r²SCAN+D3(BJ)-ATM run on BaSrHfPtO6 in Cm (remark: doubtful) finished: hole effective mass (harmonic mean over directions) = 2.132 m_0
DFT-LDA run on Nb2MoO8 in Cm finished: effective mass of electrons = 1.06 m_0